Q: What does r²SCAN give for ScPd7Ge2 (I4/mmm, No. 139)?
A: The magnitude of the Ge quadrupole coupling constant is 6.05 MHz and the highest pure quadrupole resonance frequency of germanium is 1.01 MHz.

Q: What does r2SCAN+rVV10 give for C2H5LiS (P2_1/c, No. 14)?
A: The 46 component of the elastic stiffness tensor in Voigt notation is -2.7 GPa.